We ran HSE06 on W on the La site in rhombohedral LaAlO₃ (R3̄c) and found that its nearest-neighbor W-O distance (charge state -1) is 2.12 Å, its displacement of W from the lattice site in charge state -1 is 0.96 Å, its nearest-neighbor W-O distance (charge state -2) is 2.20 Å and its displacement of W from the lattice site in charge state -2 is 0.84 Å. When W on the Be site in wurtzite BeO (P6₃mc) is calculated with DD-RSH-CAM, the nearest-neighbor W-O distance (charge state -2) is 1.84 Å, the displacement of W from the lattice site in charge state -2 is 0.49 Å, the nearest-neighbor W-O distance (charge state -3) is 1.91 Å, the displacement of W from the lattice site in charge state -3 is 0.35 Å, the nearest-neighbor W-O distance (charge state -4) is 2.02 Å and the displacement of W from the lattice site in charge state -4 is 0.31 Å.